Computed values

Within HSE06 + transition-state theory with r2SCAN prefactors, interstitial H in amorphous In-Ga-Zn-O with an In:Ga:Zn atomic ratio of 4:2:3 (168-atom supercell, sample 5) (remark: a learned potential made the glass; the activation energy is too high, to judge by measurements) is found to have a log D_0 (base 10, D_0 in cm²/s) from the Arrhenius relation D = D_0 exp(-E_a/kT), q = +1, 100 to 400 °C of -0.5. The reaction PH3(g) + Cl* → PH2* + HCl(g) (exchange with a surface group; the molecule's H atom bonds to the surface group's Cl atom, and the rest of the molecule stays on the surface) at a surface Ga atom on otherwise uncovered (110) surface of GaAs (neighbouring As capped by H, 1.35 nm² simulation cell) was studied in HSE06-D3(BJ)//r2SCAN+rVV10 (remark: not checked against measurements), where its E_ads of the unreacted molecule (negative = bound) equals -1.20 eV, its overall reaction energy, from separated reactants to separated products equals 0.94 eV, its E(adsorbed products) − E(separated reactants), before desorption equals 0.51 eV and its energy needed to release the adsorbed product into the gas phase equals 0.42 eV. C on O's site next to Nb on Hf's site in monoclinic HfO2 [P21/c] (charge +2, spin 1/2, on the O site with 3 Hf at a mean 2.08 Å, about C1 symmetry, nucleus: Nb with 6 O at 1.99 to 2.19 Å and 1 C at 2.02 Å, part of the defect, 2.02 Å from the atom with the most spin) was studied in PBEsol on HSE06 geometries, where its spin-up minus spin-down electron count in the atom's Voronoi cell equals 0.102 electrons. Within harmonic transition-state theory on r2SCAN+rVV10//rev-vdW-DF2, the CH3NH2* → CH3* + NH2* step on Al-terminated D0₂₃ ZrAl3(110) (remark: the same calculation in rev-vdW-DF2 missed its lab check on barriers) is found to have a 200 °C forward rate constant, log10(k/s⁻¹) of -2.8, a 300 °C forward rate constant, log10(k/s⁻¹) of 0.2, a 400 °C forward rate constant, log10(k/s⁻¹) of 2.3, a log10 of the site-normalized backward rate constant in s⁻¹ at unit coverages, 300 °C of -11.9 and a log10 of the reaction probability per gas-surface collision at 300 °C of -6.0. A Cr_i center in YAG (Y3Al5O12) [Ia-3d, #230] was studied in r²SCAN (remark: a lower state may be missing), where its number of singly occupied orbitals in the +5 charge state equals 1, its number of singly occupied orbitals in the +4 charge state equals 2, its number of singly occupied orbitals in the +3 charge state equals 3, its number of singly occupied orbitals in the +2 charge state equals 4, its number of singly occupied orbitals in the +1 charge state equals 5 and its μ_Cr in the PAW sphere at defect charge state q = +5 equals 1.07 Bohr magnetons. Within optB88-vdW//rev-vdW-DF2, Si3H8* → SiH3SiH2SiH2* + H* on CsCl-type RuSi(110), Ru/Si termination, 2.1 C(CH2)3 per nm² precoverage (0.97 nm² cell, tmm: trimethylenemethane) (remark: the same calculation in rev-vdW-DF2 missed its lab check on clean surfaces' barriers; an adsorbate has partly split; it may split as it lands) is found to have a forward activation barrier from the adsorbed reactant of 1.19 eV. Within rev-vdW-DF2, the band of the Hf-O stretch of OH bonded to Hf and Zr (one mode per cell) at the reacting site after the step Zr-O-H* + HfCl4 → Zr-O-HfCl3* + HCl (earlier: ZrCl4 binds at O-H and loses Cl as HCl, then H2O replaces the grafted group's Cl with OH, releasing HCl (three times)) on α-cristobalite SiO2(101) slab bearing 4.9 single silanols (≡Si-OH) per square nanometer of surface (1.6 nm² surface cell) (remark: such values missed their lab check in r2SCAN+rVV10; the product may have lower forms; less sure, as it couples to atoms that were held) is found to have an ω_harm of 385 cm-1. Within RPBE//r2SCAN+rVV10, the reaction N-H* + MoO2Cl2 → N-MoO2Cl* + HCl (first ligand exchange) on θ-TaN(0001), with a full layer of NH in the places of the next N (0.89 nm² supercell) (remark: r2SCAN+rVV10 missed its lab check on barriers; a higher saddle may lie on the way; a lower path may exist; its electronic state is in doubt) is found to have a transition state energy with respect to the isolated reactants of 1.75 eV.